Q: What does PBEsol give for triclinic Ca2 Cl1 F13 P2 (space group #2)?
A: The energy of Ce³⁺'s relaxed 5d level is 4.25 eV.